Computed values

formula	space group	case	method	magnetic moment per atom [μB per atom]
BFeY	#129	pressure: 8 GPa	vdW-DF-cx	0.10